Calculated properties

r2SCAN+rVV10 predicts that the reaction O(surface) + F2(g) → 2 F(surface) + 1/2 O2(g) on rearranged, initially bare monoclinic ZrO2(001) surface in which 0.9 O atoms per nm² have each been replaced by 2 F (1.07 nm^2 surface supercell) (remark: not checked against measurements; a rebuilt layer, which a real surface needn't reach) has an avg. reaction energy, zero to current coverage of -6.22 eV.